{"formula": "AlB3P2Sb2", "sg": "Cmm2", "case": "neutral phosphorus vacancy (VP), vs. pure elements, 32 atoms/cell", "xc": "r2SCAN meta-GGA", "energy of formation [eV]": 0.8}
{"formula": "barium lead fluoride (BaPbF6)", "sg": "R-3m", "case": "neutral fluorine vacancy (VF), biaxially strained by +1.6% in the (0001) plane, supercell of 24 atoms, pure-element chemical potentials", "xc": "GGA-PBEsol", "energy of formation [eV]": 2.8}
{"formula": "ordered In0.5Ga0.5Sb", "sg": "Cm", "case": "neutral antimony on the indium site (SbIn), vs. pure elements, 36 atoms/cell", "xc": "GGA-PBEsol", "energy of formation [eV]": 0.3}
{"formula": "GeBi2Sb2Te7", "sg": "P3m1", "case": "neutral antimony on the tellurium site (SbTe) (site 5 of 7), vs. pure elements, 36 atoms/cell", "xc": "DFT-LDA", "energy of formation [eV]": 0.9}
{"formula": "sodium lithium niobium oxide (NaLiNb2O6)", "sg": "R3", "case": "neutral lithium on the niobium site (LiNb) (site 2 of 2), vs. pure elements, 40 atoms/cell", "xc": "GGA-PBE", "energy of formation [eV]": 11.8}
{"formula": "ordered Ge1.5Si1.5N4", "sg": "Pm", "case": "neutral nitrogen vacancy (VN) (site 5 of 8), vs. pure elements, 28 atoms/cell", "xc": "PET-OMat-S (machine-learned potential)", "energy of formation [eV]": 4.9}
{"formula": "Ge2Si3", "sg": "Cm", "case": "neutral Li interstitial, 30-atom cell, Si-rich", "xc": "PET-OMat-S (machine-learned potential)", "energy of formation [eV]": 0.1}
{"formula": "Cd3S2Te", "sg": "P3m1", "case": "neutral tellurium vacancy (VTe), biaxially strained by -3% in the (0001) plane (ordered-cell indices), supercell of 24 atoms, chemical potentials of the pure elements", "xc": "DFT-LDA", "energy of formation [eV]": 1.2}